β-gallium oxide, nearest-neighbor Be_Ga–Ca_Ga pair, charge -1, spin 1/2, on the Ga site with 4 O at a mean 1.84 Å and the Ga site with 6 O at a mean 2.00 Å, about C1 symmetry, nucleus: O with 1 Be at 1.63 Å and 2 Ga at 1.84 to 1.93 Å, 2.41 Å from the atom with the most spin
functional: HSE06
a_iso(¹⁷O): -19.6 MHz
anisotropic part b of the ¹⁷O hyperfine interaction (A∥ = a_iso + 2b): -18.1 MHz
¹⁷O NQCC: 4.76 MHz
η: 0.42
spin density integrated over the atom's Voronoi cell: 0.103 electrons
local s-channel spin population (PAW-sphere projection): 0.003 electrons

untwisted (0°) bilayer of MgCl₂ atop HfS₂ under in-plane interlayer translation from AbC AbC to AbC BcA, sites lettered from the bottom, anions in capitals, strained to a common lattice
functional: rev-vdW-DF2
remark: not checked against measurements
in-plane lattice constant: 3.622 Å
change in the electrostatic potential step (top vacuum minus bottom vacuum): -38.2 mV
2D ferroelectric polarization (half the magnitude of the out-of-plane dipole change per area on switching): 0.169 pC/m
peak interlayer shear stress out of AbC AbC stacking: 290 MPa

O-covered W(110) (2×1, 0.5 ML, threefold hollows), band of the W-O stretch of O bonded to Hf and three W (the 3rd highest in wavenumber of 3 such; one mode per cell) at the reacting site after the step HfCl4 → HfCl3* + Cl*, 1.1 nm² cell
functional: PBEsol
remark: such values missed their lab check in r2SCAN+rVV10; the product may have lower forms
harmonic vibrational frequency: 317 cm⁻¹

c-indium oxide, nearest-neighbor C_O–Ga_In pair, in its lowest form at each charge
functional: HSE06
remark: the supercell may bias an open shell's anisotropy; not checked against measurements
Fermi level above EV at which the stable charge state changes between +3 and +2, for a hydrostatic volume change of -1.5%: 2.197 eV
Fermi level above EV at which the stable charge state changes between +3 and +2, for a hydrostatic volume change of +1.5%: 2.298 eV
charge transition level ε(+3/+2) relative to the VBM at -2% biaxial strain in the (001) plane, most favorable defect orientation: 2.090 eV
charge transition level ε(+3/+2) relative to the VBM at +2% biaxial strain in the (001) plane, most favorable defect orientation: 2.287 eV
Fermi level above EV at which the stable charge state changes between +3 and +2, for the lowest-energy defect orientation at -1% strain under uniaxial stress along [110]: 2.220 eV
Fermi level above EV at which the stable charge state changes between +3 and +2, for the lowest-energy defect orientation at +1% strain under uniaxial stress along [110]: 2.251 eV

CF₂ adsorbed on Pt(111)-(2×2)-O with 0.25 ML O in fcc hollows, coverage 0.94 per nm², reacted: COF2 (with O from the surface, unbound)
functional: r2SCAN+rVV10
remark: not checked against measurements; other products may be lower
reactive adsorption energy relative to the gas-phase molecule (negative = exothermic): -3.47 eV

Co diffusion along the coincidence interface of Cu(111) with Ta-terminated trigonal Ta2N(0001), matched at 13:9 surface cells, rotated by 13.9°, Ta2N strained by -1.2% and -1.2%
functional: RPBE
remark: the same calculation in r2SCAN missed its lab check; an idealized interface
energy change on segregation from the lowest-energy site in bulk Cu (negative if energetically favourable): -0.52 eV

amorphous Ga-Zn mixed oxide with a molar Ga-to-Zn ratio of 2:1, O atom (neighbours Ga at 1.83 Å (which has 3 O), Ga at 1.98 Å (5 O), Ga at 2.07 Å (5 O); 2.87 Å from the defect) at an O vacancy (charge 0; the missing O was bonded to 2 Ga and 1 Zn; nearest metals Ga at 1.5 Å, Ga at 1.6 Å, Zn at 1.6 Å, Zn at 3.7 Å and Ga at 3.8 Å)
functional: r2SCAN
remark: such values missed their lab check; a learned potential made the glass
¹⁷O quadrupole coupling constant (C_Q): 3.58 MHz
quadrupole asymmetry parameter η: 0.54

elementary step HCN* → CH* + N* on the Si termination of NbSi₂(101̄2) at 3.9 nm⁻² Cl precoverage, 1.53 nm² cell
functional: harmonic transition-state theory on r2SCAN+rVV10//rev-vdW-DF2
remark: the same calculation in rev-vdW-DF2 missed its lab check on clean surfaces' barriers; the barrier may be far too high, as the path may not begin at the reactant's lowest pose
log₁₀ of the forward rate constant kf (s⁻¹) at 200 °C: 0.7
log₁₀ of the forward rate constant kf (s⁻¹) at 300 °C: 3.0
log₁₀ of the forward rate constant kf (s⁻¹) at 400 °C: 4.5
lg(k_rev/s⁻¹) at 300 °C, site-normalised, unit coverages: -8.8